{"compound": "Sb₂AsSe₂", "space_group": "C2/m", "method": "r²SCAN", "enthalpy of formation [eV/atom]": -0.19}